Simulation summary

crystal & space group & case & functional & remark & result \\
\hline
bare tetragonal SrTiO3(001), TiO2-ended & - & ordered monolayer of the sulfonic acid C6H6O3S (R-SO3H → RSO3* + H*, R = phenyl, H* on a surface anion), coverage 3.3 molecules nm⁻², 1 per surface cell & BEEF-vdW on rev-vdW-DF2 geometries & not checked against measurements & monolayer formation energy per molecule from the uncoated substrate and the vapor (negative values favorable) -2.60 eV \\
bare rutile GeO2(110) & - & ordered monolayer of the thiol C6H6S (R-SH → RS* + H*, R = phenyl, H* on a surface anion), 4.2 molecules per nm², 3 per cell & rev-vdW-DF2 & sensitive to the slab's thickness; not every molecule is bonded to the surface; protons moved, so the layer isn't quite the equation's product & mean count of surface attachment bonds 0.67 per molecule; avg. bond length, adsorbate S to substrate Ge 2.33 Å \\
amorphous Zr2Al2O7 & - & one Ar atom, at one cell's lowest site, centred 1.58 Å from the nearest atom of the undisturbed glass, closest contact Ar to O 2.54 Å & r²SCAN+rVV10 & not checked against measurements; a learned potential made the glass; bonds of the glass change & energy of solution from the gas phase (negative if energetically favourable) 2.15 eV; zero-point energy (ZPE) contribution to the energy of solution 0.03 eV \\
In$_{2}$O$_{3}$ with an amorphous structure & - & In atom (bonded to 6 O; 2.58 Å from the defect) at two interstitial H from a split H2 (charge 0; as one H on metal and a hydroxyl; the metals nearest to either H are In at 1.9 Å, In at 2.1 Å, In at 2.6 Å, In at 2.6 Å and In at 3.1 Å) & HSE06 on r²SCAN geometries & such values missed their lab check, which had only other elements; a learned potential made the glass; includes a lasting rearrangement of the glass & nuclear quadrupole interaction constant C_Q(¹¹⁵In) -155 MHz \\
pentatitanium trisilicide (Ti$_{5}$Si$_{3}$) & P6$_{3}$/mcm & H$_{\mathrm{i}}$ diffusion, ∥ [001] (fastest axis), w/o tunneling & RPBE + harmonic transition-state theory on rescaled r²SCAN geometries and vibrations & not checked against measurements & log₁₀[D(100 °C)/(m² s⁻¹)] -11.1; log₁₀[D(400 °C)/(m² s⁻¹)] -9.0; log₁₀[D(800 °C)/(m² s⁻¹)] -8.0; Arrhenius activation energy E$_{a}$ of diffusion at 400 °C 0.35 eV; log₁₀ of the diffusivity prefactor in m²/s at 400 °C -6.3 \\
β-Ga2O3 & C2/m & Ca on Ga's site next to a vacancy of O, charge +2, spin 1/2, on the Ga site with 4 O at a mean 1.84 Å and the O site with 3 Ga at a mean 1.91 Å, about C1 symmetry, nucleus: Ga with 4 O at 1.81 to 1.90 Å, 1.9 Å from the atom with the most spin & DD-PBE0 on HSE06 geometries & - & C$_{Q}$(⁶⁹Ga) 31.7 MHz; Voronoi spin population of the atom -0.007 electrons \\
rutile tin(IV) oxide & - & Ga-for-Sn substitution complexed with a Sb-for-Sn substitution, charge +1, spin 1/2, about Cs symmetry, nucleus: Sn with 6 O at 2.07 Å, 4.66 Å from the atom with the most spin & PBEsol on HSE06 geometries & - & Voronoi spin population of the atom -0.001 electrons \\
P_1 on Rh(100) & - & - & r²SCAN+rVV10 & the program warned about an electronic state & nearest-neighbor Rh distance at the saddle point of the minimum-barrier hop 2.16 Å; transition-state height above the clean surface's topmost atom, for the lowest-barrier hop 1.73 Å; q$_{Bader}$ at the saddle point of the easiest hop 0.17 e; absolute Hirshfeld spin moment of the adatom at the saddle point of the easiest hop 0.00 μ_B \\
elementary step Al(CH$_{3}$)$_{2}$Cl* → Al(CH$_{3}$)$_{2}$* + Cl* over Al/Rh-terminated RhAl(110) with 15.8 Al adatoms per nm² & - & surface cell area 1.01 nm² & harmonic transition-state theory on RPBE//rev-vdW-DF2 & the surface itself rearranges; may be too fast, as any rise to the separated fragments isn't counted & log10 of the forward rate constant in s⁻¹ at 200 °C 11.2; log10 of the forward rate constant in s⁻¹ at 300 °C 11.5; log10 of the forward rate constant in s⁻¹ at 400 °C 11.8; log10 of the reaction probability per gas-surface collision at 300 °C -2.3 \\
titanium(IV) oxide (TiO$_{2}$) & I4$_{1}$/amd & anatase, (001)[010] shear, remaining stresses relaxed to zero & r²SCAN & past the first instability in r2SCAN; on a coarse k-mesh that may miss the band edges & bandgap at the r2SCAN peak stress 3.11 eV \\
fluorinated α-Al2O3(0001), with 10.2 F per nm² & - & reaction Al* + en(g) → Al(en)* (en = ethylenediamine) at a top Al atom (originally bonded to 3 F and 3 O), in a rebuilt form of the surface, 1.37 nm² cell & r²SCAN+rVV10 & not checked against measurements; a state may be metastable; the surface has many rebuilt forms, and lower ones may exist & reaction energy of the ligand's uptake -3.39 eV \\
indium zinc oxide (amorphous, 2 In per 1 Zn) & - & O atom (bonded to 2 In and 1 Zn; 2.99 Å from the defect) at an O vacancy holding one H (charge +1; as H on metal; the missing O was bonded to 2 In and 2 Zn; nearest metals Zn at 2.2 Å, Zn at 2.3 Å, In at 2.3 Å, In at 2.6 Å and In at 3.0 Å) & r²SCAN & such values missed their lab check; a learned potential made the glass & ¹⁷O C_Q 5.25 MHz; EFG asymmetry parameter η 0.78 \\
a parallel bilayer of GaSe-type AlSe on SnS2 midway between AbC AbbA and AbC BccB stacking & - & sites lettered from the bottom, anions in capitals, strained to a common lattice & r²SCAN+rVV10 & not checked against measurements & energy relative to AbC AbbA stacking 13.65 meV per unit cell; interlayer separation measured between the facing planes of atoms 3.323 Å; out-of-plane potential difference (top minus bottom, in vacuum) 73.5 mV \\
indium zinc oxide (amorphous, 1 In per 2 Zn) & - & O atom (bonded to 3 In and 1 Zn; 3.85 Å from the defect) at an O vacancy holding two H (charge +2; as one H on metal and a hydroxyl; the missing O was bonded to 1 In and 3 Zn; nearest metals Zn at 1.7 Å, In at 1.9 Å, Zn at 2.2 Å, Zn at 2.7 Å and In at 3.3 Å) & r²SCAN & such values missed their lab check; a learned potential made the glass & ¹⁷O C_Q 1.36 MHz; EFG asymmetry parameter η 0.88 \\
the reaction Mo(CH2CHCHCH2)(CH2CHCCH2)* → Mo(CH2CHCHCH2)* + CH2CHCCH2* on Mo(110) precovered with 8.0 O per nm² & - & 1.12 nm² cell & harmonic transition-state theory on RPBE//rev-vdW-DF2 & the layer rearranges into a higher form than its reference, and a lower one may exist; DFT didn't follow the whole path & log10 of the forward rate constant in s⁻¹ at 200 °C 1.8; log10 of the forward rate constant in s⁻¹ at 300 °C 3.8; log10 of the forward rate constant in s⁻¹ at 400 °C 5.2; log10 of the reverse rate constant in s⁻¹ at 300 °C, per site at unit coverages 1.0 \\
MgO & Fm-3m & Sc on Mg's site next to Sc on Mg's site, charge +1, spin 1/2, about D2h symmetry, nucleus: Sc with 6 O at 2.11 to 2.17 Å, part of the defect and with the most spin, mean of 2 alike & PBEsol on HSE06 geometries & transition-metal guests' couplings missed their lab check; the orbital term is left out, and may be large & isotropic component of the ⁴⁵Sc hyperfine interaction -37.4 MHz; b(⁴⁵Sc) (where A$_{∥}$ = a + 2b) -21.1 MHz \\